crystal  system  functional  remark  Gibbs energy of activation at 25 °C taken as the largest increase from the reactants or any preceding minimum [kJ/mol]
reaction of H2O2 with Hf(OH)3–OHf(OH)3 (model compound for HfO2) in water that cleaves the Hf–O linkage but not the reagent's O–O bond  3 additional explicit water molecules, 1 M etchant, alternative to the lowest pathway found, incoming group binds to the metal first  PBE0-D3(BJ)/SMD//B3LYP-D4  this method missed its lab check; the metal has fewer neighbors than in many solids, so may react far more easily than its film; the metal may hold too few waters; ωB97M-V's barriers on metals are below measured ones; forms with a further bridge, which can be much lower, were left out  56.7